DFT results

Formula, Symmetry, Case, Method, Magnetic moment of C [μB]
cubic Co, Fm-3m, "adsorbed atomic C on the (111) surface, (332) vicinal, no reconstruction, B step close-packed with triangular microfacet, terrace 11.3 Å, θ = 1 C per 7.3 Å of step, step-bound C, Co coordination 1 (terrace), 1 (step edge), 2 (step foot)", RPBE on rescaled PBEsol geometries, 0.1